DFT results

A 2D sheet of β-GaSe [P6₃/mmc, no. 194] (2L) was studied in r2SCAN meta-GGA, where its electron affinity equals 3.77 eV. Experimentally, GaSe (phase not stated) has an electron affinity of 3.35 eV.
Within r2SCAN+rVV10, a 2D sheet of monoclinic ordered BiBr₁.₅I₁.₅ [Cm, no. 8] (2L) (remark: doubtful) is found to have an electron affinity of 3.95 eV.
Within PW91, the (10-10) surface of KAgBr2 [P-3m1] (14.7 Å film) is found to have an electron affinity of 3.25 eV.
A (100) slab of tetragonal Ga₃P₂As [I4̄m2, no. 119] (3.9-Å-thick slab) was studied in DFT-LDA, where its electron affinity equals 3.81 eV.
A (110) slab of orthorhombic LiGe₂N₃ [Cmc2₁, no. 36] (9.6-Å-thick slab) was studied in GGA-PBEsol, where its electron affinity equals 3.30 eV.
Within rev-vdW-DF2, a 2D sheet of orthorhombic ordered GeS₀.₅Se₀.₅ [Pmc2₁, no. 26] (1-layer slab) is found to have an electron affinity of 3.48 eV.
Within r2SCAN meta-GGA, a 2D sheet of 2H-SnS₂ (4L) is found to have an electron affinity of 5.38 eV. Experimentally, SnS2 (P-3m1) has an electron affinity of 4.16 eV (single crystal, 300 K, slight surface contamination, possible band bending, XPS and IPES).
Within PBE0@PBE, a 2D sheet of monoclinic PbSnBr₄ [C2/m, no. 12] (2L) is found to have an electron affinity of 3.66 eV.
Within PBE+D3(BJ), a 2D sheet of hexagonal TiSSe [P6₃mc, no. 186] (2L) (remark: doubtful) is found to have an electron affinity of 5.71 eV.
Within GGA-PBE, a 2D sheet of monoclinic ordered Sb₂Se₁.₅Te₁.₅ [Pm, no. 6] (2L) (remark: doubtful) is found to have an electron affinity of 4.57 eV.
A (110) slab of cubic Cs₂NaFeF₆ [Fm3̄m, no. 225] (12.3-Å-thick slab) was studied in GGA-PBEsol, where its electron affinity equals 4.76 eV.
A (112̄0) slab of rhombohedral NaLaOSe [R3m, no. 160] (12.0-Å-thick slab) was studied in GGA-PBE, where its electron affinity equals 2.34 eV.
A (112̄0) slab of rhombohedral Li₂NbBiO₆ [R3̄, no. 148] (5.3-Å-thick slab) was studied in HSE06@PBE, where its electron affinity equals 5.48 eV.
Within HSE06 hybrid DFT, a (112̄0) slab of trigonal Al₂NP [P3m1, no. 156] (6.9-Å-thick slab) is found to have an electron affinity of 3.26 eV.
Within r2SCAN meta-GGA, a substitutional Bi impurity at the Mo site (BiMo) (next to 4 S and 2 Se) in a sheet of MoSSe (dopant: Bi, 8.33%) is found to have an electron affinity of 5.25 eV.
Within r2SCAN meta-GGA, a (110) slab of zinc-blende AlN (4.6-Å-thick slab) is found to have an electron affinity of 3.33 eV. In experiments on AlN (wurtzite, P63mc), the electron affinity is 1.9 eV (298 K).
Within DFT-LDA, a (110) slab of BN (thickness ≈ 8 Å) is found to have an electron affinity of 4.57 eV.
A (112̄0) slab of trigonal CdSiNSb [P3m1, no. 156] (7.8-Å-thick slab) was studied in r2SCAN meta-GGA, where its electron affinity equals 3.69 eV.
Within DFT-LDA, a (112̄0) slab of trigonal LiCaAlF₆ [P312, no. 149] (10.0-Å-thick slab) is found to have an electron affinity of 2.66 eV.
A (010) slab of monoclinic NaOH [P2₁/m, no. 11] (6.7-Å-thick slab) was studied in HSE06@PBE, where its electron affinity equals 1.32 eV.
The (11-20) surface of AgGaNBr [R3m] (10.0 Å film) was studied in GGA-PBEsol, where its electron affinity equals 5.54 eV.
A 2D sheet of monoclinic TiS₃ [P2₁/m, no. 11] (1-layer slab) was studied in revPBE, where its electron affinity equals 5.04 eV.
A 2D sheet of alpha-PbO (4L) was studied in DFT-LDA, where its electron affinity equals 2.92 eV.
A (001) slab of TiO₂ (≈9 Å thick, O → S substitution at the outermost O sites) was studied in GGA-PBE, where its electron affinity equals 5.46 eV.